First-principles data

reaction Ni(Me-amd)2* → Ni(Me-amd)* + Me-amd* on Al/Ni-terminated NiAl(110) precovered with 21.9 Ni per nm², 1.64 nm² cell, Me-amd: N,N'-dimethylacetamidinate by r²SCAN+rVV10//rev-vdW-DF2 (remark: the same calculation in rev-vdW-DF2 missed its lab check on clean surfaces' barriers; may include the slab's own magnetism; DFT didn't follow the whole path; it binds differently on the clean surface) -> difference in gas-referenced transition-state energy between the covered and clean surfaces (covered − clean) -1.81 eV
amorphous In-Ga-Zn oxide (In:Ga:Zn = 1:3:6), O atom (neighbours Ga at 1.80 Å (which has 4 O), Zn at 1.91 Å (4 O), Zn at 1.92 Å (4 O)), defect-free, quenched sample 6, 1 eV broadening, energy scale calibrated to ZnO's measured peak by r²SCAN with a full core hole (remark: such values missed their lab check; a learned potential made the glass) -> photon energy at which the O K-edge absorption cross section first reaches 0.25 Mb 532.37 eV, center of gravity of the O K-edge absorption from 528 to 548 eV 538.76 eV, O K-edge NEXAFS peak position (1st of 4) 534.2 eV, energy of the 2nd of 4 peaks in the O K-edge XANES 536.5 eV, oxygen K-edge NEXAFS peak position (3rd peak out of 4) 540.0 eV, location of the 4th of 4 maxima in the O K-edge absorption cross-section 547.1 eV